Computed values

PBEsol+DMFT at 600 K with a fixed double counting, paramagnetic gives tau-MnAl in P4/mmm, no. 123 (double counting: fixed, bands: pbesol, kelvin: 600) an energy gap from paramagnetic DMFT of 0.0 eV, a maximum persistent local magnetic moment along one axis in the paramagnetic state (DMFT) of 2.60 Bohr magnetons and a max. local √⟨m_z²⟩ (DMFT) of 2.99 Bohr magnetons.

r2SCAN gives Na2BeO2 in P2_1/c, no. 14 a magnetic moment of 0.00 μB/atom.

r²SCAN+rVV10 gives BiB2Se6 in P-1 a formation energy per atom of -0.20 eV/atom.

r2SCAN gives TiNi in Cc a bulk modulus B of 155 GPa. Measurements on TiNi (B2, Pm-3m) find a bulk modulus of 140 GPa.

r²SCAN+rVV10 gives Ga2Sn2O5 in C2/m a magnetic moment of 0.00 μB/atom.

r2SCAN predicts that ZrMn4Si2 in P42/mnm has a D_calc of 6.14 g cm⁻³, a ΔE vs. competing phases of 39 meV atom⁻¹, a crystal binding energy relative to isolated atoms of 4.44 eV/atom and a total DOS at the Fermi energy of 0.49 per eV per atom.

r²SCAN+U gives Na2FeRh3O7 in P6_3/mmc, no. 194 a D_calc of 6.18 g cm⁻³ and a ΔE vs. competing phases of 28 meV atom⁻¹.

r2SCAN gives NbIn5Al in P4/mbm a magnetic moment of 0.00 μB/atom.

r2SCAN gives SrFeAsO in P2_1/m, no. 11 a formation energy per atom of -1.56 eV/atom.

r²SCAN+DMFT at 600 K with a fixed double counting, paramagnetic gives Mn6Si2B in P-62m, no. 189 (double counting: fixed, kelvin: 600) an energy gap from paramagnetic DMFT of 0.0 eV and a max. local √⟨m_z²⟩ (DMFT) of 2.76 Bohr magnetons.

r²SCAN+rVV10 predicts that Zn2AlO2(AsO4) in Cm, no. 8 has a D_calc of 5.33 g cm⁻³, a ΔE vs. competing phases of 51 meV atom⁻¹ and a crystal binding energy relative to isolated atoms of 4.73 eV/atom.

r2SCAN predicts that BeCN2 in Pnma, no. 62 has a bulk modulus B of 192 GPa.

r²SCAN+U gives Ni2In2O5 in P-3, no. 147 a formation energy per atom of -1.54 eV/atom.

r²SCAN+rVV10 gives wurtzite-derived Mg2SbN3 (001) (remark: may be polar) a surface energy of 1.84 J m⁻².

r²SCAN+rVV10 predicts that Cr2Mo2Te5 in P-1, no. 2 has an average volume per atom of 24.6 A^3/atom.

PBEsol+DMFT at 600 K gives infinite-layer SrFeO2 a fractional character of one magnetic ion type at the poorer band-gap edge from DMFT of 71 %.

r2SCAN gives LaCo2Ni3 in Pmma, no. 51 a maximum on-site magnetic moment of 1.74 Bohr magnetons, a μ0M of 0.57 T, an abs((N_↑ − N_↓)/(N_↑ + N_↓)) at EF of 47 % and an energy of the lowest non-ferromagnetic order relative to the ferromagnetic state of 27 meV per magnetic atom.

r²SCAN+rVV10 gives La2Pd2S5 in Amm2, no. 38 a formation energy per atom of -1.57 eV/atom.

r²SCAN+rVV10 predicts that ordered ScSn0.5Si0.5Se3 in P6_3/mcm, no. 193 has a formation energy per atom of -1.10 eV/atom.

r²SCAN+U predicts that KCuVF7 in C2/c has a maximum on-site magnetic moment of 0.77 Bohr magnetons, a μ0M of 0.00 T and an energy of the lowest non-ferromagnetic order relative to the ferromagnetic state of -19 meV per magnetic atom.

r²SCAN+rVV10 gives InGaS in P4/nmm, no. 129 a D_calc of 5.54 g cm⁻³, a ΔE vs. competing phases of 178 meV atom⁻¹, a crystal binding energy relative to isolated atoms of 3.26 eV/atom and a total DOS at the Fermi energy of 0.13 per eV per atom.

r2SCAN gives AuGe2O3(BO3) in Pnna, no. 52 a formation energy per atom of -1.62 eV/atom.

r2SCAN gives KTmAgO2 in P2_1/m, no. 11 a D_calc of 7.17 g cm⁻³, a ΔE vs. competing phases of 65 meV atom⁻¹ and a total DOS at the Fermi energy of 0.06 per eV per atom.

r2SCAN gives YSi5 in P-1 a D_calc of 3.08 g cm⁻³, a ΔE vs. competing phases of 48 meV atom⁻¹, a crystal binding energy relative to isolated atoms of 4.85 eV/atom and a total DOS at the Fermi energy of 0.18 per eV per atom.

r²SCAN+rVV10 predicts that K5Ti6Te12 in P1 has a D_calc of 3.97 g cm⁻³, a ΔE vs. competing phases of 94 meV atom⁻¹ and a crystal binding energy relative to isolated atoms of 3.72 eV/atom.

r²SCAN+rVV10 predicts that MgAlPO in I-4m2 has a magnetic moment of 0.00 μB/atom.

r²SCAN+rVV10 gives Mg4SnO5 in Cmcm, no. 63 a magnetic moment of 0.00 μB/atom.

r²SCAN+U gives Cu2CoScO5 in C2/m, no. 12 an average volume per atom of 11.1 A^3/atom.

spin-polarised G0W0 from HSE06 gives CuAs2O6 in C2/m, no. 12 (start: HSE06) a height of the lowest empty d state above the conduction band bottom from one-shot GW on top of HSE06 of 0.00 eV.

r2SCAN gives MnFeO3 (11-20) in R3, no. 146 a surface energy of 1.15 J m⁻².

r2SCAN predicts that Zr3TiN5 in Cmc21 has an average volume per atom of 11.6 A^3/atom.

r2SCAN gives Ni3Pd13Te2 in C2/m a D_calc of 11.04 g cm⁻³, a ΔE vs. competing phases of 33 meV atom⁻¹, a crystal binding energy relative to isolated atoms of 4.10 eV/atom and a total DOS at the Fermi energy of 0.59 per eV per atom.